{"formula": "orthorhombic As2S3", "sg": "Pnma", "xc": "strained cells' stresses (r2SCAN+rVV10)", "longitudinal elastic constant supplied to AMSET [GPa]": 45}
{"formula": "monoclinic Ni3ZnB2", "sg": "C2/m", "xc": "r²SCAN", "formation energy per atom [eV per atom]": -0.29}